| formula | space group | functional | result |
|---|---|---|---|
| monoclinic Sn₃Ge₅Te₈ | #8 | rev-vdW-DF2 | density 6.110 g/cm^3; average nearest-neighbor distance 2.824 angstrom; length of lattice vector a 9.209 angstrom; unit-cell parameter b 8.604 angstrom; c 11.94 angstrom; conventional-cell β 90.46 deg |
| trigonal intermetallic MnFe | #164 | PBEsol | density 9.055 g/cm^3; average nearest-neighbor distance 2.274 angstrom; length of lattice vector a 3.819 angstrom; c 4.824 angstrom; mean nearest-neighbour (NN) distance of iron for a coordination number of 11 2.439 angstrom; mean nearest-neighbour (NN) distance of manganese for a coordination number of 11 2.438 angstrom |
| triclinic AuN₂Se | #2 | r2SCAN+D3(BJ) | density 5.543 g/cm^3; average nearest-neighbor distance 1.768 angstrom; length of lattice vector a 3.656 angstrom; unit-cell parameter b 6.180 angstrom; c 8.150 angstrom; mean nearest-neighbour (NN) distance of selenium for a coordination number of 3 2.463 angstrom |
| monoclinic potassium nickel oxide K₄NiO₄ | #12 | HSE06 | density 2.853 g/cm^3; average nearest-neighbor distance 2.185 angstrom; length of lattice vector a 8.933 angstrom; unit-cell parameter b 6.247 angstrom; c 6.045 angstrom; conventional-cell β 105.6 deg |